Relaxed structures from a DFT study of a Ga vacancy near the interface of HfO2 on GaN(0001)

They can include metastable forms and reference structures, such as a clean host or a free molecule. Learned potentials proposed many of the starting structures, and made any amorphous part.

A periodic cell (Ga74H4Hf36N75O73, charge +3), relaxed in r2SCAN:
262
Lattice="11.4785 0 0 -0.4415 11.47 0 0.3635 -0.1144 23.3649" pbc="T T T"
N 6.811 0.52 0.043
N 0.753 1.909 0.137
N 5.968 3.522 0.057
N 10.285 7.989 0.09
N 1.009 10.393 0.107
N 9.163 2.795 0.15
N 7.027 8.735 0.186
N 4.201 9.461 0.173
N 9.417 11.097 0.226
N 4.887 6.528 0.257
N 1.892 7.319 0.301
N 3.775 1.089 0.356
N 8.175 5.768 0.38
Ga 4.577 4.684 0.691
Ga 0.566 8.571 0.739
Ga 8.848 9.225 0.654
Ga 2.852 10.712 0.743
Ga 8.565 0.988 0.766
Ga 5.507 1.771 0.829
Ga 7.677 3.939 0.841
N 0.014 5.033 0.77
Ga 5.888 10.173 0.819
Ga 0.19 0.166 0.862
Ga 10.901 3.035 0.928
Ga 2.409 2.348 0.967
Ga 9.95 6.329 0.984
Ga 6.714 6.977 0.957
Ga 3.57 7.767 0.998
N 1.039 4.81 1.493
N 8.5 0.896 2.715
N 4.472 4.687 2.688
N 1.291 5.395 2.716
N 0.479 8.567 2.727
N 8.898 9.289 2.675
N 2.752 10.795 2.73
N 0.1 0.133 2.783
N 5.43 1.667 2.765
N 10.697 3.148 2.849
N 7.619 3.943 2.788
N 5.839 10.099 2.772
N 2.332 2.398 2.855
N 9.775 6.261 2.892
N 6.685 6.987 2.86
N 3.585 7.753 2.894
Ga 6.747 0.39 3.407
Ga 3.673 1.091 3.402
Ga 8.916 2.642 3.439
Ga 5.832 3.447 3.396
Ga 2.765 4.182 3.425
Ga 4.912 6.456 3.426
Ga 1.774 7.311 3.366
Ga 10.212 8.075 3.431
Ga 7.154 8.804 3.398
Ga 4.079 9.563 3.422
Ga 0.989 10.315 3.396
Ga 9.353 11.055 3.366
Ga 0.547 1.884 3.483
Ga 8.006 5.725 3.479
Ga 10.978 4.932 3.556
N 6.725 0.357 5.348
N 3.631 1.106 5.345
N 5.823 3.426 5.342
N 1.802 7.212 5.319
N 0.966 10.285 5.349
N 9.349 11.051 5.326
N 0.519 1.877 5.404
N 8.913 2.642 5.385
N 2.717 4.193 5.356
N 11.093 4.935 5.447
N 8.018 5.709 5.412
N 4.926 6.464 5.367
N 10.215 8.017 5.376
N 7.147 8.771 5.354
N 4.06 9.528 5.362
Ga 11.549 0.075 5.989
Ga 8.482 0.848 6.006
Ga 5.4 1.628 5.964
Ga 2.301 2.381 5.971
Ga 7.586 3.919 6.012
Ga 4.5 4.688 5.989
Ga 1.392 5.452 6.025
Ga 9.77 6.247 6.049
Ga 6.686 6.998 6.011
Ga 3.585 7.738 5.96
Ga 0.5 8.505 5.999
Ga 8.897 9.286 6.022
Ga 5.825 10.041 5.988
Ga 2.733 10.792 5.983
Ga 10.666 3.134 6.06
N 11.541 0.071 7.935
N 5.398 1.612 7.903
N 2.284 2.368 7.908
N 4.496 4.673 7.923
N 3.574 7.726 7.92
N 5.813 10.023 7.933
N 2.722 10.774 7.925
N 8.479 0.832 7.957
N 10.666 3.136 8.014
N 7.592 3.909 7.958
N 1.38 5.429 7.974
N 9.772 6.216 7.993
N 6.68 6.986 7.968
N 0.487 8.477 7.95
N 8.899 9.266 7.974
Ga 3.629 1.097 8.497
Ga 5.818 3.391 8.538
Ga 2.736 4.145 8.518
Ga 0.947 10.266 8.537
Ga 6.703 0.326 8.561
Ga 0.533 1.836 8.566
Ga 8.883 2.609 8.597
Ga 11.08 4.941 8.62
Ga 8 5.704 8.595
Ga 4.903 6.465 8.559
Ga 1.821 7.223 8.579
Ga 10.2 7.994 8.648
Ga 7.135 8.774 8.616
Ga 4.054 9.5 8.553
Ga 9.355 11.032 8.629
N 3.64 1.089 10.421
N 6.705 0.32 10.507
N 0.549 1.817 10.536
N 5.82 3.386 10.476
N 2.757 4.115 10.456
N 4.87 6.456 10.518
N 4.047 9.488 10.515
N 0.948 10.243 10.473
N 8.872 2.591 10.577
N 11.066 4.926 10.618
N 7.975 5.698 10.551
N 1.791 7.188 10.553
N 10.184 7.976 10.616
N 7.121 8.786 10.568
N 9.372 11.026 10.592
Ga 2.34 2.332 11.035
Ga 1.419 5.351 11.038
Ga 2.718 10.788 11
Ga 5.39 1.606 11.094
Ga 10.675 3.095 11.052
Ga 7.55 3.908 11.102
Ga 4.51 4.65 11.076
Ga 6.651 7.005 11.096
Ga 0.476 8.505 11.126
Ga 11.588 0.016 11.198
Ga 8.446 0.77 11.159
Ga 3.55 7.732 11.152
Ga 5.782 10.055 11.196
Ga 9.702 6.214 11.296
Ga 8.874 9.258 11.342
O 2.603 10.993 12.808
O 5.332 1.524 12.896
O 2.405 2.39 12.943
O 10.616 2.746 12.892
O 1.83 5.204 12.871
O 6.341 7.025 12.929
H 8.817 9.369 12.895
O 7.558 3.877 13.011
O 4.667 4.469 12.968
O 3.358 7.855 13.045
O 0.663 8.565 13.022
O 0.41 -0.064 13.07
O 8.346 0.706 13.093
O 9.349 6.269 13.107
O 5.664 10.133 13.08
Hf 8.836 2.58 13.882
Hf 1.537 6.963 13.877
Hf 0.571 1.724 13.981
Hf 4.056 0.73 14.086
Hf 3.054 3.991 14.056
Hf 6.293 5.279 14.1
Hf 5.16 8.304 14.05
Hf 1.391 10.119 14.287
Hf 7.065 11.052 14.596
O 4.79 6.39 14.808
O 11.464 6.049 14.884
O 6.926 9.009 14.858
Hf 9.416 6.087 15.017
O 2.032 0.713 15.067
O 3.279 10.339 15.089
O 1.369 3.209 15.192
O 9.497 3.986 15.153
O 10.488 1.528 15.272
O 4.014 2.487 15.339
O 2.472 5.593 15.303
O 5.723 0.38 15.43
O 7.43 6.343 15.514
O 1.709 8.104 15.541
O 7.908 1.744 15.585
O 6.329 3.999 15.675
O -0.019 10.028 15.709
O 8.602 10.578 15.864
O 4.566 8.493 16.079
O 9.65 7.817 16.199
Hf 0.743 4.816 16.348
Hf 3.631 6.822 16.475
Hf 10.722 -0.051 16.621
Hf 5.979 2.19 16.575
Hf 7.806 8.614 16.618
Hf 4.348 10.438 16.845
Hf 2.547 2.024 16.884
Hf 9.186 2.861 16.965
Hf 0.09 8.408 17.033
O 4.816 5.404 17.136
O 6.352 10.051 17.122
O 8.991 5.099 17.206
O 0.831 1.161 17.441
O 2.3 4.086 17.389
O 11.106 3.625 17.522
Hf 6.841 5.204 17.503
O 0.147 6.302 17.62
O 3.485 0.389 17.665
O 7.363 3.127 17.811
O 9.841 1.213 18.024
O 4.464 2.768 17.962
O 7.057 7.207 17.97
O 5.956 0.661 18.15
O 10.551 9.959 18.091
O 1.599 8.886 18.165
O 3.106 6.599 18.481
O 8.159 9.367 18.695
O 4.379 9.544 18.694
Hf 3.693 4.627 18.756
Hf 10.122 5.322 18.797
Hf 11.584 2.069 19.111
Hf 6.356 10.381 19.145
O 2.28 2.437 19.334
O 5.632 4.904 19.319
O 9.925 7.245 19.384
Hf 4.389 1.235 19.457
Hf 2.918 8.444 19.507
O 9.994 3.388 19.568
O 8.092 5.32 19.551
Hf 7.849 7.468 19.852
Hf 9.639 10.304 19.874
O 8.307 -0.003 20.349
O 11.417 0.467 20.331
O 6.32 8.781 20.433
O 5.648 -0.008 20.595
O 5.543 2.551 20.637
O 3.016 4.621 20.744
O 1.252 7.162 20.815
O 2.591 9.881 20.802
Hf 6.676 4.409 20.874
O 11.321 9.525 20.871
O 0.4 3.072 21.119
O 3.992 7.423 21.107
O 9.001 8.732 21.109
O 3.008 1.022 21.195
O 8.075 2.98 21.195
Hf 10.769 7.616 21.29
Hf 7.04 1.167 21.398
O 10.288 5.531 21.375
O 6.877 6.422 21.438
Hf 1.182 10.914 21.448
Hf 2.304 2.864 21.509
Hf 9.997 3.612 21.567
Hf 2.608 6.326 21.912
Hf 5.681 8.021 22.15
H 9.797 11.047 22.573
H 4.062 0.999 22.7
H 8.501 5.834 22.743
O 3.343 3.718 23.217

A periodic cell (Ga74H4Hf36N75O73, charge +1), relaxed in r2SCAN:
262
Lattice="11.4785 0 0 -0.4415 11.47 0 0.3635 -0.1144 23.3649" pbc="T T T"
N 6.83 0.532 0.038
N 0.811 1.85 0.125
N 9.193 2.828 0.124
N 5.979 3.544 0.051
N 10.248 8.123 0.067
N 1.022 10.394 0.1
N 7.029 8.755 0.187
N 4.198 9.443 0.177
N 9.431 11.148 0.223
N 3.826 1.055 0.348
N 8.142 5.8 0.325
N 4.897 6.532 0.318
N 1.912 7.403 0.328
Ga 8.824 9.293 0.657
Ga 2.863 10.694 0.747
Ga 8.586 1.033 0.755
Ga 5.538 1.785 0.831
Ga 7.698 3.965 0.824
Ga 4.589 4.692 0.751
Ga 0.552 8.604 0.778
Ga 5.893 10.163 0.797
Ga 0.212 0.154 0.879
Ga 10.982 3.056 0.864
Ga 9.89 6.433 0.883
Ga 2.471 2.278 0.996
Ga 6.707 7.025 0.958
Ga 3.577 7.756 1.067
N 8.553 0.93 2.709
N 4.546 4.691 2.731
N 8.938 9.312 2.683
N 2.794 10.808 2.739
N 0.145 0.141 2.794
N 5.477 1.683 2.767
N 10.789 3.189 2.77
N 7.677 3.958 2.769
N 9.87 6.256 2.783
N 0.544 8.572 2.755
N 5.881 10.124 2.769
N 2.387 2.403 2.866
N 1.466 5.467 2.873
N 6.754 6.998 2.868
N 3.658 7.783 2.946
Ga 6.799 0.41 3.398
Ga 3.72 1.104 3.415
Ga 9.007 2.691 3.4
Ga 5.888 3.464 3.405
Ga 2.767 4.25 3.408
Ga 11.238 4.99 3.414
Ga 8.106 5.737 3.44
Ga 4.973 6.465 3.443
Ga 1.837 7.224 3.394
Ga 10.272 8.074 3.398
Ga 7.194 8.82 3.394
Ga 4.127 9.579 3.437
Ga 1.036 10.312 3.411
Ga 9.396 11.074 3.365
Ga 0.602 1.909 3.462
N 6.774 0.371 5.348
N 9.391 11.063 5.329
N 3.681 1.111 5.358
N 0.563 1.895 5.391
N 8.972 2.657 5.356
N 5.884 3.431 5.353
N 2.79 4.181 5.391
N 11.134 4.949 5.394
N 8.077 5.723 5.384
N 4.979 6.473 5.391
N 1.864 7.262 5.39
N 10.257 8.022 5.356
N 7.189 8.785 5.357
N 4.112 9.55 5.382
N 1.007 10.307 5.365
Ga 0.112 0.1 5.982
Ga 8.531 0.87 5.991
Ga 5.448 1.639 5.968
Ga 2.348 2.396 5.969
Ga 10.721 3.177 6.026
Ga 7.647 3.933 5.992
Ga 4.547 4.69 5.994
Ga 1.44 5.461 5.97
Ga 9.837 6.237 6.015
Ga 6.742 7.002 6
Ga 3.636 7.755 5.974
Ga 0.544 8.517 5.998
Ga 8.944 9.29 6.007
Ga 5.874 10.057 5.993
Ga 2.776 10.802 5.991
N 11.573 0.083 7.936
N 5.434 1.616 7.914
N 2.318 2.366 7.917
N 7.632 3.915 7.949
N 4.542 4.676 7.94
N 3.622 7.734 7.943
N 5.852 10.03 7.945
N 2.758 10.78 7.938
N 8.512 0.843 7.952
N 10.702 3.146 8
N 1.415 5.432 7.961
N 9.809 6.221 7.979
N 6.724 6.988 7.968
N 0.514 8.489 7.96
N 8.933 9.272 7.969
Ga 3.663 1.104 8.506
Ga 5.861 3.395 8.543
Ga 2.768 4.153 8.504
Ga 0.978 10.274 8.534
Ga 6.74 0.334 8.566
Ga 0.563 1.848 8.561
Ga 8.924 2.619 8.587
Ga 11.121 4.949 8.603
Ga 8.043 5.706 8.59
Ga 4.945 6.467 8.563
Ga 1.854 7.224 8.558
Ga 10.231 7.995 8.639
Ga 7.171 8.774 8.616
Ga 4.091 9.507 8.562
Ga 9.386 11.039 8.62
N 3.665 1.091 10.434
N 6.729 0.317 10.518
N 0.57 1.823 10.54
N 5.851 3.38 10.49
N 2.781 4.116 10.453
N 4.897 6.452 10.528
N 1.814 7.189 10.544
N 4.069 9.49 10.526
N 0.972 10.247 10.472
N 8.895 2.59 10.572
N 11.09 4.93 10.616
N 8.002 5.692 10.553
N 10.206 7.976 10.613
N 7.145 8.778 10.575
N 9.39 11.027 10.589
Ga 2.362 2.337 11.039
Ga 1.444 5.354 11.032
Ga 2.74 10.789 11.013
Ga 5.413 1.602 11.115
Ga 10.693 3.101 11.054
Ga 7.58 3.904 11.119
Ga 4.531 4.643 11.078
Ga 6.676 6.994 11.11
Ga 0.5 8.504 11.114
Ga 11.608 0.018 11.187
Ga 8.469 0.773 11.168
Ga 3.569 7.728 11.15
Ga 5.805 10.048 11.202
Ga 9.726 6.214 11.298
Ga 8.899 9.257 11.34
O 2.599 10.984 12.82
O 5.331 1.487 12.917
O 10.611 2.754 12.893
O 1.835 5.204 12.875
O 6.342 6.984 12.941
H 8.839 9.364 12.893
O 2.417 2.39 12.951
O 7.573 3.859 13.033
O 4.661 4.429 12.97
O 3.355 7.845 13.045
O 0.661 8.562 13.012
O 8.333 0.698 13.105
O 9.352 6.27 13.107
O 5.667 10.098 13.083
O -0.037 11.399 13.058
Hf 8.851 2.555 13.928
Hf 1.515 6.961 13.886
Hf 0.57 1.718 13.969
Hf 4.029 0.729 14.112
Hf 3.045 3.998 14.08
Hf 6.277 5.231 14.124
Hf 5.154 8.256 14.057
Hf 1.367 10.112 14.298
Hf 7.015 11.04 14.595
O 4.758 6.343 14.81
O 11.438 6.05 14.879
O 6.897 8.994 14.875
Hf 9.384 6.08 15.021
O 2.004 0.704 15.063
O 3.242 10.34 15.11
O 10.466 1.494 15.224
O 1.346 3.207 15.186
O 9.498 3.98 15.189
O 2.435 5.597 15.314
O 3.983 2.481 15.37
O 5.692 0.367 15.45
O 7.4 6.318 15.505
O 1.673 8.111 15.539
O 7.886 1.747 15.622
O 6.299 3.971 15.704
O -0.06 10.014 15.702
O 8.545 10.571 15.864
O 4.528 8.466 16.062
O 9.602 7.807 16.192
Hf 0.697 4.804 16.347
Hf 3.605 6.798 16.5
Hf 10.676 -0.061 16.599
Hf 5.932 2.164 16.618
Hf 7.767 8.614 16.642
Hf 2.5 2.022 16.927
Hf 4.288 10.405 16.878
Hf 9.129 2.876 17.027
Hf 0.041 8.398 17.047
O 6.288 10.031 17.138
O 8.931 5.089 17.228
O 4.776 5.381 17.162
O 0.777 1.125 17.405
O 2.265 4.103 17.384
O 11.082 3.604 17.518
Hf 6.791 5.191 17.554
O 0.093 6.288 17.615
O 3.434 0.373 17.674
O 7.3 3.106 17.862
O 9.787 1.187 18.003
O 4.419 2.758 17.996
O 6.994 7.202 17.968
O 10.483 9.946 18.073
O 5.88 0.63 18.179
O 1.536 8.824 18.195
O 3.053 6.574 18.489
O 8.079 9.36 18.703
O 4.302 9.469 18.696
Hf 3.619 4.613 18.804
Hf 10.074 5.351 18.826
Hf 11.529 2.039 19.086
Hf 6.263 10.342 19.169
O 2.216 2.386 19.256
O 9.849 7.294 19.326
O 5.55 4.892 19.362
Hf 4.288 1.232 19.497
O 9.895 3.353 19.501
O 7.996 5.315 19.529
Hf 2.821 8.372 19.593
Hf 7.774 7.455 19.867
Hf 9.577 10.286 19.866
O 8.239 -0.031 20.343
O 11.349 0.431 20.3
O 6.221 8.73 20.438
O 5.571 -0.029 20.619
O 5.493 2.528 20.655
O 1.168 7.229 20.743
O 2.531 9.98 20.711
O 2.915 4.599 20.777
Hf 6.604 4.378 20.908
O 11.258 9.539 20.89
O 0.293 2.946 21.036
O 10.17 5.519 21.146
O 8.933 8.719 21.099
O 2.928 1.101 21.24
O 8.024 2.951 21.186
O 3.805 7.317 21.201
Hf 10.712 7.638 21.294
Hf 6.988 1.138 21.396
O 6.803 6.392 21.443
Hf 9.932 3.594 21.507
Hf 1.128 10.954 21.456
Hf 2.175 2.922 21.651
Hf 2.234 6.205 22.047
Hf 5.49 7.929 22.123
H 9.826 11.087 22.571
H 4.083 0.991 22.697
H 8.4 5.861 22.692
N 0.736 4.428 23.116
N 0.316 5.59 23.141
O 3.368 3.7 23.344

A periodic cell (Ga74H4Hf36N75O73, net moment 1 μB), relaxed in r2SCAN:
262
Lattice="11.4785 0 0 -0.4415 11.47 0 0.3635 -0.1144 23.3649" pbc="T T T"
N 6.875 0.521 0.051
N 0.845 1.789 0.12
N 9.261 2.857 0.135
N 6.015 3.441 0.09
N 10.271 8.097 0.103
N 1.042 10.36 0.118
N 7.076 8.736 0.207
N 4.224 9.393 0.171
N 8.103 5.774 0.3
N 4.916 6.486 0.296
N 1.915 7.351 0.332
N 9.461 11.127 0.255
N 3.866 0.983 0.363
Ga 8.636 1.045 0.747
Ga 4.63 4.631 0.721
Ga 8.847 9.274 0.699
Ga 2.885 10.637 0.748
Ga 11.077 3.073 0.849
Ga 7.723 3.927 0.819
Ga 9.891 6.351 0.817
Ga 0.58 8.569 0.79
Ga 5.926 10.134 0.769
Ga 0.239 0.121 0.911
Ga 5.565 1.718 0.877
Ga 6.706 7.014 0.944
Ga 2.513 2.215 0.981
Ga 3.586 7.696 1.052
N 8.583 0.908 2.711
N 4.573 4.656 2.719
N 9.894 6.214 2.738
N 8.964 9.286 2.707
N 2.815 10.768 2.746
N 0.172 0.11 2.82
N 5.497 1.642 2.803
N 10.829 3.157 2.77
N 7.702 3.929 2.773
N 0.569 8.539 2.764
N 5.903 10.097 2.761
N 2.415 2.365 2.858
N 1.495 5.439 2.899
N 6.772 6.969 2.863
N 3.682 7.749 2.935
Ga 6.831 0.375 3.4
Ga 3.738 1.065 3.422
Ga 9.042 2.668 3.392
Ga 5.913 3.433 3.401
Ga 2.796 4.212 3.396
Ga 11.259 4.958 3.401
Ga 8.129 5.709 3.421
Ga 4.994 6.428 3.433
Ga 1.864 7.196 3.397
Ga 10.294 8.028 3.381
Ga 7.21 8.791 3.386
Ga 4.155 9.544 3.429
Ga 1.06 10.277 3.42
Ga 9.419 11.052 3.376
Ga 0.631 1.884 3.466
N 10.275 7.989 5.347
N 9.41 11.038 5.339
N 6.796 0.343 5.354
N 3.696 1.079 5.366
N 0.584 1.867 5.398
N 8.994 2.631 5.356
N 5.902 3.403 5.354
N 2.809 4.147 5.388
N 11.15 4.923 5.39
N 8.096 5.697 5.373
N 4.995 6.443 5.385
N 1.884 7.237 5.394
N 7.205 8.759 5.354
N 4.131 9.52 5.38
N 1.024 10.277 5.374
Ga 0.132 0.073 5.987
Ga 8.55 0.846 5.993
Ga 5.464 1.61 5.966
Ga 2.368 2.365 5.975
Ga 10.741 3.151 6.024
Ga 7.665 3.908 5.983
Ga 4.564 4.661 5.989
Ga 1.459 5.432 5.956
Ga 9.854 6.21 6.01
Ga 6.759 6.975 5.987
Ga 3.655 7.728 5.975
Ga 0.559 8.488 5.998
Ga 8.962 9.259 5.999
Ga 5.892 10.029 5.991
Ga 2.794 10.77 5.995
N 11.588 0.057 7.941
N 5.441 1.589 7.915
N 2.331 2.337 7.925
N 7.642 3.893 7.944
N 4.552 4.65 7.936
N 3.635 7.712 7.944
N 5.864 10.009 7.943
N 2.768 10.755 7.941
N 8.525 0.821 7.955
N 10.718 3.121 8.001
N 1.429 5.408 7.954
N 9.822 6.199 7.975
N 6.736 6.967 7.956
N 0.527 8.467 7.96
N 8.947 9.248 7.964
Ga 3.673 1.073 8.521
Ga 5.87 3.369 8.54
Ga 2.777 4.127 8.501
Ga 0.991 10.25 8.547
Ga 6.75 0.312 8.566
Ga 0.576 1.821 8.569
Ga 8.936 2.599 8.583
Ga 11.135 4.928 8.598
Ga 8.053 5.687 8.58
Ga 4.959 6.442 8.554
Ga 1.864 7.2 8.557
Ga 10.245 7.974 8.638
Ga 7.184 8.752 8.608
Ga 4.101 9.488 8.566
Ga 9.399 11.015 8.619
N 2.782 4.087 10.449
N 6.735 0.303 10.515
N 3.668 1.057 10.453
N 0.576 1.796 10.548
N 5.85 3.354 10.486
N 8.004 5.68 10.539
N 4.908 6.426 10.514
N 1.819 7.17 10.544
N 4.076 9.478 10.523
N 0.977 10.227 10.484
N 8.901 2.578 10.568
N 11.096 4.912 10.608
N 10.216 7.96 10.608
N 7.152 8.764 10.566
N 9.396 11.007 10.586
Ga 10.703 3.083 11.046
Ga 1.451 5.333 11.031
Ga 5.416 1.578 11.13
Ga 2.368 2.311 11.054
Ga 7.579 3.894 11.102
Ga 4.53 4.621 11.069
Ga 6.68 6.984 11.106
Ga 3.584 7.709 11.135
Ga 0.506 8.488 11.134
Ga 2.74 10.757 11.061
Ga 11.61 -0.01 11.212
Ga 8.477 0.758 11.159
Ga 5.812 10.034 11.2
Ga 9.73 6.199 11.287
Ga 8.905 9.237 11.338
O 5.316 1.45 12.932
O 10.617 2.746 12.881
O 1.841 5.172 12.865
O 6.335 7.015 12.932
H 8.846 9.343 12.889
O 2.555 10.937 12.869
O 2.423 2.341 12.971
O 7.549 3.872 13.01
O 4.636 4.411 12.956
O 3.381 7.853 12.997
O 0.646 8.559 13.032
O 8.338 0.709 13.089
O 9.335 6.281 13.083
O 5.666 10.114 13.074
O -0.084 11.369 13.085
Hf 8.843 2.583 13.889
Hf 1.524 6.955 13.868
Hf 0.556 1.688 13.969
Hf 3.982 0.721 14.121
Hf 3.031 3.989 14.095
Hf 6.231 5.25 14.094
Hf 5.143 8.284 14.061
Hf 1.344 10.047 14.425
Hf 6.999 11.102 14.597
O 4.711 6.377 14.777
O 11.421 6.085 14.865
O 6.888 9.06 14.888
Hf 9.358 6.122 15.004
O 1.935 0.667 15.114
O 9.506 4.007 15.128
O 10.452 1.518 15.235
O 1.33 3.192 15.178
O 3.237 10.375 15.162
O 2.413 5.565 15.314
O 3.941 2.465 15.384
O 1.877 8.112 15.424
O 5.675 0.393 15.467
O 7.356 6.305 15.461
O 7.858 1.788 15.572
O 6.223 3.983 15.66
O -0.066 9.931 15.869
O 8.533 10.654 15.895
O 4.573 8.499 16.086
O 9.543 7.852 16.158
Hf 0.66 4.796 16.304
Hf 3.532 6.879 16.467
Hf 10.704 -0.009 16.632
Hf 5.894 2.199 16.621
Hf 7.739 8.727 16.662
Hf 4.279 10.437 16.925
Hf 2.476 2.041 16.962
Hf 9.102 2.917 16.963
O 8.91 5.135 17.139
O 4.71 5.426 17.117
O 6.27 10.099 17.194
O 2.198 4.1 17.407
Hf 11.239 8.377 17.393
O 0.75 1.184 17.465
O 11.014 3.637 17.494
Hf 6.741 5.273 17.469
O 0.114 6.272 17.6
O 3.416 0.405 17.723
O 7.277 3.172 17.816
O 6.969 7.286 17.919
O 9.76 1.283 18.012
O 4.386 2.8 17.995
O 5.859 0.68 18.205
O 1.491 8.794 18.164
O 10.414 10.097 18.197
O 3.015 6.618 18.463
O 4.272 9.511 18.744
Hf 3.578 4.674 18.788
Hf 10.035 5.435 18.753
O 8.046 9.448 18.758
O 9.919 7.5 19.024
Hf 11.488 2.133 19.14
Hf 6.231 10.404 19.235
O 2.204 2.427 19.315
O 5.51 4.953 19.297
O 7.928 5.397 19.365
Hf 4.29 1.295 19.525
O 9.973 3.541 19.591
Hf 2.76 8.381 19.61
Hf 7.786 7.513 19.83
Hf 9.524 10.381 19.971
O 11.33 0.514 20.348
O 8.227 0.052 20.405
O 6.213 8.741 20.445
O 5.543 2.613 20.626
O 5.594 0.071 20.676
O 1.118 7.283 20.744
O 2.457 10.014 20.689
Hf 6.656 4.451 20.777
O 2.89 4.646 20.788
O 9.86 5.798 20.928
O 11.191 9.622 20.995
O 0.296 3.043 21.078
O 8.93 8.688 21.079
O 8.107 3.091 21.215
O 3.743 7.296 21.185
O 2.965 1.127 21.264
O 6.803 6.407 21.389
Hf 10.707 7.673 21.364
Hf 7.013 1.277 21.454
Hf 1.112 11.018 21.5
Hf 10.015 3.859 21.611
Hf 2.188 2.951 21.666
Hf 2.066 6.135 22.095
Hf 5.412 7.869 22.072
H 9.882 11.051 22.603
H 4.135 0.937 22.712
H 8.329 5.857 22.672
N 11.475 5.406 22.856
N 0.876 4.435 23.192
O 3.449 3.605 23.326
